Computed values

polar orthorhombic (Pca21) HfO2 with Sr on 3.12% of the cation sites and Mo on 3.12% of the cation sites (stress-free, one quasi-random Hf30SrMoO64 cell) was studied in HSE06 hybrid DFT (remark: not checked against measurements), where its theoretical band-gap energy (counting any defect levels) equals 3.29 eV.
An O atom (bonded to 3 In and 1 Ga; 3.87 Å from the defect) at an O vacancy (charge +2; the missing O was bonded to 2 In and 1 Ga; nearest metals Ga at 2.0 Å, In at 2.0 Å, In at 2.5 Å, In at 3.4 Å and In at 3.4 Å) in amorphous indium-gallium oxide (2:1 In:Ga) was studied in LAK on r²SCAN geometries (remark: such values missed their lab check; a learned potential made the glass), where its C_Q (e²qQ/h) of ¹⁷O equals -3.11 MHz.
A surface Zr atom (bonded to 6 O, and to N of the adsorbate; 1.9 Å below the adsorbate-free surface's top heavy atom) beside the adsorbed product of the step O-H* + Hf(NEtMe)4 → O-Hf(NEtMe)3* + HNEtMe on hydroxylated m-ZrO<sub>2</sub>(-111) with 2.3 terminal OH, 2.3 bridging OH and 2.3 H<sub>2</sub>O per nm² (surface coverage 0.75 nm⁻²) was studied in PBEsol ΔSCF on r²SCAN+rVV10 geometries (remark: its lab check passed, but had no case like this; the product may have lower forms; less sure for a transition metal in a compound), where its binding energy offset of the zirconium 3d5/2 photoemission peak from the substrate's own peak equals -0.02 eV.
Within HSE06 at r²SCAN's lattice, a N interstitial defect in cubic diamond (C) (charge -1, C2v symmetry, local vibrational mode: the highest of 2, mainly a stretch of C-N) is found to have a harmonic frequency ω of 1885 1/cm.
a (001)-oriented rock-salt MgO/ZnO superlattice ((2/2) cation-plane superlattice, fully relaxed to zero stress, SG P4/nmm, pseudocubic setting a ≤ b, single-domain, 0 K, constant strain) was studied in r²SCAN+rVV10 with PBEsol's Born charges and ε∞ (remark: not checked against measurements; r2SCAN+rVV10 misses the rise in permittivity seen in real (Be,Mg)O films), where its relative permittivity perpendicular to the layers, evaluated between ±1 MV/cm equals 13.5, its polarization change ΔP<sub>⊥</sub> under 1 MV/cm applied normal to the layers equals 1.11 μC/cm² and its energy storage density at 1 MV/cm perpendicular to the layers equals 0.55 J/cm³.
Within r²SCAN+rVV10, the reaction NiCl2(TMEDA)* → NiCl2(TMEDA)(g) (TMEDA = tetramethylethylenediamine) at the added Ni atom (originally bonded to 3 Ni) on Ni(111) with an adatom (1.30 nm² cell) (remark: not checked against measurements; a state may be metastable) is found to have an etch product desorption energy of 2.81 eV.
A Sn–P defect pair (Sn<sub>Si</sub>–P<sub>Si</sub>) in alpha-quartz SiO<sub>2</sub> (P3<sub>2</sub>21, no. 154) (0 charge state, S = 1/2, symmetry close to C1) was studied in DD-PBE0 on HSE06 geometries, where its spin population summed over all O atoms equals 0.49 electrons, its spin population summed over all P atoms equals 0.00 electrons, its spin population summed over all Si atoms equals 0.01 electrons and its spin population summed over all Sn atoms equals 0.49 electrons.
Ir(EtCp)(CO)2 adsorbed on Ir(111) precovered with 5.6 CO per nm² (1.61 nm² of surface per periodic cell) was studied in RPBE//rev-vdW-DF2 (remark: the same calculation in rev-vdW-DF2 missed its lab check on clean surfaces; an adsorbate's ring lies on the surface, and has nearly left its metal; it binds differently on the clean surface), where its change in E<sub>ads</sub> with respect to the pristine surface (positive = less strongly bound) equals 1.38 eV.
Within rev-vdW-DF2, the reaction MoCl2* → MoCl* + Cl* on Si-terminated Mo5Si3(110) (remark: this method puts whole depositions too far uphill) is found to have a ΔE<sub>rxn</sub> (species adsorbed separately) of 0.26 eV.
The band of the umbrella of CH3 bonded to Si (3 modes per cell) at the reacting site after the step O-H* + SiMe3(NMe2) → O-SiMe3* + HNMe2 on amorphous InGaZnO4 with 6.9 OH per nm² (1.2 nm² cell) was studied in r²SCAN+rVV10 (remark: not checked against measurements; one small patch, and a learned potential made the glass; the product may have lower forms), where its IR intensity per cell with the field normal to the surface equals 30 km/mol.
The substitutional Mn-Mn pair on Ru sites in Ru (P6<sub>3</sub>/mmc, no. 194) (separated by 2.71 Å in a supercell with 96 lattice sites, nominal site-to-site distance 2.71 Å, 4 host atoms adjacent to both, local moments oppositely aligned) was studied in RPBE on rescaled r²SCAN geometries (remark: the same calculation in r2SCAN missed its lab check on indium's pairs in Cu and Ag; the functionals find different magnetic states), where its binding energy of the complex (positive if association is favoured) equals 0.009 eV.
Cu substituting for Ru at the coincidence interface of RuAl(110) with Ta-terminated WC-type TaN(0001) (one solute atom per 1.51 nm², matched at 6:10 surface cells, rotated by 24.7°, TaN strained by 1.6% and -0.5%) was studied in RPBE (remark: the same calculation in r2SCAN missed its lab check; an idealized interface, with no sites tried inside the TaN; the conductor would break within itself first), where its Rice-Wang embrittlement energy per solute atom, signed negative for embrittlers and positive for cohesion enhancers, solute ending up on the RuAl fracture surface equals -0.61 eV.
a Si dangling bond (backed by one Ge, one O and one Si) near the interface of SiO2 on Si0.5Ge0.5(001) strained to Si (0.7 Å into the Si0.5Ge0.5 from interface 2, total charge 0, reaction: Si-H + HF → Si-F + H2) was studied in r2SCAN meta-GGA (remark: one path at one site in one model; the products have a lower arrangement; not checked against measurements), where its reverse barrier equals 1.64 eV and its total-energy change from initial to final state equals -0.44 eV.
Within DFT (PBEsol), Al substituting for Ni at the coincidence interface of Si-terminated NiSi<sub>2</sub>(111) with Ta-terminated WC-type TaN(0001) (0.88 nm² of interface per solute atom, surface cell ratio 7:12, relative rotation 10.9°, residual TaN strain -1% / -1%) (remark: the same calculation in r2SCAN missed its lab check; an idealized interface, with no sites tried inside the TaN; the conductor would break within itself first) is found to have a Rice-Wang embrittlement energy per solute atom, signed negative for embrittlers and positive for cohesion enhancers, solute ending up on the NiSi<sub>2</sub> fracture surface of 0.52 eV.
A vacancy–O defect pair (V<sub>W</sub>–O<sub>Se</sub>) in 2H-WSe<sub>2</sub> (P6<sub>3</sub>/mmc, no. 194) (2H polytype, at the measured lattice, charge -1, Cs symmetry, local vibrational mode: the highest of 4) was studied in HSE06 hybrid DFT (remark: the ground state's spin is unsure), where its harmonic frequency ω equals 618 1/cm.
ZnO (P6<sub>3</sub>mc, no. 186) (WZ phase, relaxed shear along [1-100] on (0001), constant P = −2 GPa, τ and γ referenced to the hydrostatic state) was studied in r2SCAN meta-GGA, where its Zn-O bond length (most elongated bond of this type) under a shear strain of 17.5% equals 2.004 Å, its Zn-O bond length (most elongated bond of this type) under a shear strain of 21% equals 2.013 Å, its Zn-O bond length (most elongated bond of this type) under a shear strain of 24.5% equals 2.022 Å, its Zn-O bond length (most elongated bond of this type) under a shear strain of 28% equals 2.036 Å, its Zn-O bond length (most elongated bond of this type) under a shear strain of 31.5% equals 2.057 Å and its Zn-O bond length (most elongated bond of this type) under a shear strain of 33.3% equals 2.073 Å.
the reaction cyclo[CH(SiH<sub>2</sub>)CHCHCHCH]* → (Cp)* + SiH<sub>2</sub>* on Si/Ti-terminated Ti<sub>5</sub>Si<sub>3</sub>(0001) was studied in harmonic transition-state theory on RPBE//rev-vdW-DF2 (remark: the program warned about an electronic state), where its log10 of the forward rate constant in s⁻¹ at 200 °C equals 5.5, its log10 of the forward rate constant in s⁻¹ at 300 °C equals 6.7, its log10 of the forward rate constant in s⁻¹ at 400 °C equals 7.6 and its log10 of the backward rate constant in site⁻¹ s⁻¹ at 300 °C and unit coverages equals 1.8.
A Ga atom (bonded to 5 O; 2.66 Å from the defect) at an O vacancy holding two H (charge +2; as one H on metal and a hydroxyl; the missing O was bonded to 2 In and 2 Ga; nearest metals Ga at 1.7 Å, In at 2.3 Å, In at 2.4 Å, Ga at 2.6 Å and In at 3.5 Å) in amorphous In-Ga-Zn oxide (In:Ga:Zn = 3:2:1) was studied in r2SCAN meta-GGA (remark: not checked against measurements; a learned potential made the glass; without the cell's charged background, about 0.2 eV higher per unit of positive charge; with the core hole its sign may differ), where its initial-state contribution to the Ga 1s binding energy shift from the average over Ga atoms in the defect-free film equals 0.21 eV and its initial-state Ga 1s core-level shift (CLS) from the same atom's binding energy in the pristine structure equals 0.45 eV.
Within HSE06 on r²SCAN geometries, a Ga atom (bonded to 4 O; 1.56 Å from the defect) at an O vacancy (charge +2; the missing O was bonded to 3 Ga; nearest metals Ga at 1.6 Å, Ga at 2.0 Å, Ga at 2.1 Å, In at 2.9 Å and Ga at 3.6 Å) in amorphous In-Ga oxide (In:Ga = 1:5) (remark: such values missed their lab check; a learned potential made the glass) is found to have a ⁷¹Ga NMR quadrupolar coupling parameter C_Q of -12.8 MHz.
The 24 In atoms in amorphous indium-zinc oxide (1:2 In:Zn) (sample 5, generated by quenching, no defect introduced) was studied in r2SCAN meta-GGA (remark: not checked against measurements; a learned potential made the glass), where its initial-state ΔBE(In 1s), avg. of the 3 atoms bonded to 4 O vs. avg. of all In equals 0.45 eV, its initial-state ΔBE(In 1s), avg. of the 7 atoms bonded to 5 O vs. avg. of all In equals 0.15 eV and its initial-state ΔBE(In 1s), avg. of the 14 atoms bonded to 6 O vs. avg. of all In equals -0.17 eV.
Substitutional Cd on the Al site in sapphire (Al<sub>2</sub>O<sub>3</sub>) (charge +1, spin 1, about C3 symmetry, nucleus: Al with 6 O at 1.85 to 1.98 Å, 1.88 Å from the atom with the most spin, mean of 3 alike) was studied in DD-PBE0 on HSE06 geometries (remark: the isotropic part lacks core polarization), where its a<sub>iso</sub>(²⁷Al) equals -4.82 MHz and its ²⁷Al anisotropic hyperfine constant b (A∥ = a + 2b) equals 0.56 MHz.
Within r2SCAN meta-GGA, a Si–Si defect pair (Si<sub>Hf</sub>–Si<sub>Hf</sub>) in HfSiO<sub>4</sub> (I4<sub>1</sub>/amd, no. 141) (charge +2, C1 symmetry, local vibrational mode: the 3rd highest of 4 found about its light atoms, in a phonon gap) (remark: further local modes may be missing) is found to have a modal KE fraction (O neighbour, 1.72 Å from defect Si) of 0.03, a modal KE fraction (nearby Si, lower value of 2) of 0.03 and a modal KE fraction (O neighbour, 1.64 Å from defect Si) of 0.03.
Within r2SCAN meta-GGA, an O atom (bonded to 3 Ga and 1 Zn; 3.43 Å from the defect) at interstitial H (charge +1; as a hydroxyl; nearest metals Ga at 2.4 Å, Ga at 2.4 Å, Zn at 2.5 Å, Zn at 2.6 Å and Zn at 2.9 Å) in amorphous gallium-zinc oxide (1:1 Ga:Zn) (remark: not checked against measurements; a learned potential made the glass; without the cell's charged background, about 0.2 eV higher per unit of positive charge; with the core hole its sign may differ) is found to have an initial-state contribution to the O 1s binding energy shift from the average over O atoms in the defect-free film of -0.03 eV and an initial-state O 1s core-level shift (CLS) from the same atom's binding energy in the pristine structure of 0.12 eV.
the dissociation of adsorbed SiCl<sub>4</sub> into adsorbed SiCl<sub>3</sub> and adsorbed Cl on the Si-terminated (011) surface of PtSi (b < a < c setting) precovered with 17.7 Pt per nm² (1.58 nm² of surface per periodic cell) was studied in harmonic transition-state theory on rev-vdW-DF2 (remark: this method missed its lab check on clean surfaces' barriers; the saddle is mainly another motion than the bond's breaking; may be too fast, as any rise to the separated fragments isn't counted), where its log10 of the forward rate constant in s⁻¹ at 200 °C equals 9.8, its log10 of the forward rate constant in s⁻¹ at 300 °C equals 10.2, its log10 of the forward rate constant in s⁻¹ at 400 °C equals 10.5 and its log10 of the fraction of gas-phase collisions with the surface that lead to reaction at 300 °C equals -0.6.